First-principles data

crystal & space group & case & functional & remark & result \\
\hline
clean C54 TiSi$_{2}$(001) surface & - & surface Ti atom (bonded to 8 Si, and to F of the adsorbate; level with the adsorbate-free surface's top heavy atom) beside intact adsorbed hexafluoroacetylacetone (enol), θ = 0.64 nm⁻² & r2SCAN on r2SCAN+rVV10 geometries & the thin slab distorts; the surface is metastable, as it has a lower form & Bader charge of Ti (ground state) 1.28 e; Bader charge of Ti (with the core hole, counting its charge) 0.88 e \\
Si & Fd$\bar{3}$m & periodically ordered alloy containing 1 O_Si per 16 Si lattice sites, neutral Imm2 Si$_{15}$O cell, (111)[11$\bar{2}$] shear, other stress components relaxed & PBEsol & not checked against measurements; the cell distorts with no load, and only one orientation of that was followed; earlier instabilities weren't tested & ideal shear strength (first peak of the true stress) 5.44 GPa; engineering shear strain at the peak stress 24.5 %; change in the ideal shear strength from the pure host's -18.8 % \\